DFT results

Within HSE06 on r2SCAN+rVV10 geometries, wurtzite GaN in which Mg replaces 6.25% of the cations and 2.08% of the N sites are left vacant for charge compensation (stress-free, one quasi-random Ga45Mg3N47 cell) (remark: this method missed its lab check) is found to have a calculated band gap Eg (counting any defect levels) of 1.86 eV.

polar orthorhombic (Pca21) ZrO₂ with Bi on 6.25% of the cation sites and compensating vacancies on 1.56% of the O sites (stress-free, one quasi-random Zr30Bi2O63 cell) was studied in HSE06 on r2SCAN+rVV10 geometries (remark: not checked against measurements), where its calculated band gap Eg (counting any defect levels) equals 3.63 eV.